compound  space group  method  harmonic average of the effective mass of holes over crystal directions [m₀]
trigonal ordered Ga0.5Al0.5P  No. 156  DFT-PBEsol  0.297